| Compound | Symmetry | System | Method | Remark | Result |
|---|---|---|---|---|---|
| Cu8Al3 | #12 | - | r²SCAN | - | a 8.253 angstrom; b lattice parameter 3.560 angstrom; length of lattice vector c 9.394 angstrom; conventional-cell β 104.8 degrees |
| Sc3Ag2Ga4 | #12 | - | PBEsol | - | lowest zone-center optical phonon frequency (negative if imaginary) 45.18 1/cm |
| Bi2Se2Te | - | P substituting for Se (6-fold site) in a sheet, 1 in 14 | PBEsol | doubtful | net spin magnetisation per cell 0.492 μB; largest single-site spin moment (m_max) 0.098 μB |
| In5P3S3 | Pm | Zn substituting for In (next to 1 P and 3 S), 1 in 15 | HSE06 | doubtful | computed widest DOS gap near the Fermi level EF 1.079 eV |
| Ca2Hf3O8 | C2/m | - | PBEsol | - | average electron effective mass 0.94 m₀ |
| Au7Ag3Sn2 | #10 | In_Sn center, 1-in-4 replacement | r²SCAN | - | energy of substitution -0.4 eV |
| ZrTiMn4 | #164 | (10-10) surface, t_film = 8.3 Å | r²SCAN | - | workfunction 3.6 eV |
| Mn2Pt9Sn | #123 | Ti_Mn center, 1-in-4 replacement | r²SCAN | - | a 3.954 angstrom; length of lattice vector c 11.85 angstrom; ⟨d⟩ from the doped site to its 12 NNs 2.762 angstrom; per-atom volume change ΔV/V0 0.135 % |
| Cs2AuCuSe2 | #12 | (010) surface, t_film = 8.1 Å | HSE06 | - | surface formation energy 0.3 J/m2 |
| ZrNb5N6 | #187 | neutral Vac_Nb center (site 3 of 3), relative to the pure elements, supercell of 48 atoms | HSE06 | doubtful: it includes the strain energy of another functional's geometry | energy of formation 3.1 eV |
| CuAl2-type iron distannide | - | Ti_Fe center, 12.5% Ti doping | PBEsol | not the ground state | a 6.501 angstrom; length of lattice vector c 5.267 angstrom; ⟨d⟩ from the doped site to its 10 NNs 2.792 angstrom; per-atom volume change ΔV/V0 2.362 % |
| Ti2Co3Sn2 | #160 | Pd_Co center (site 3 of 3), 1-in-12 replacement | SOGGA11 | doubtful: it includes the strain energy of another functional's geometry | energy of substitution -0.2 eV |
| Rb2MnCu2Te4 | #12 | (001) surface, t_film = 9.6 Å | PBEsol | - | surface formation energy 0.2 J/m2 |
| Na2FeSe2 | #72 | - | PBEsol | not the ground state | largest single-site spin moment (m_max) 3.192 μB |
| In3Ga5P7As | #8 | Ge_Ga center (site 2 of 5), 1-in-10 replacement | LDA | doubtful | net spin magnetisation per cell 0.004 μB; largest single-site spin moment (m_max) 0.000 μB |
| NiTi | P21/m | (001) surface, 18.6 Å film | PBEsol | - | workfunction 4.0 eV |
| Ge2SeTe | #160 | - | rev-vdW-DF2 | - | volume per atom 27 A^3/atom |
| MgCdHgTe3 | Cm | Cu substituting for Hg, 1 in 6 | r²SCAN | - | a 15.22 angstrom; b lattice parameter 4.586 angstrom; length of lattice vector c 6.494 angstrom; ⟨d⟩ from the doped site to its 4 NNs 2.604 angstrom; per-atom volume change ΔV/V0 -1.906 % |
| BaPdCl4 | #60 | (010) surface, t_film = 12.4 Å | r2SCAN+D3(BJ) | - | surface formation energy 0.3 J/m2 |
| Cr4Fe5 | #139 | vanadium-for-Cr substitution, 1-in-12 replacement | PBEsol | doubtful | net spin magnetisation per cell 27.26 μB |
| Co2NiSi3 | - | slab model of the (11-20) surface, ~8 Å thick ({110} of the parent cubic lattice) | LDA | - | workfunction 5.1 eV |
| ZrTi2SnS8 | #10 | neutral Vac_S center (site 3 of 4), relative to the pure elements, supercell of 24 atoms | SCAN+rVV10 | doubtful: it includes the strain energy of another functional's geometry | energy of formation 2.0 eV |
| Li2SnS2Se | #36 | - | PET-OMAD-S (machine-learned potential) | - | formation energy from the elements -0.9 eV atom⁻¹ |
| Hf3TiS2Se6 | #12 | - | rVV10 | doubtful: the gap is so narrow that the bands may be crossed or inverted | computed energy band gap 0.1 eV |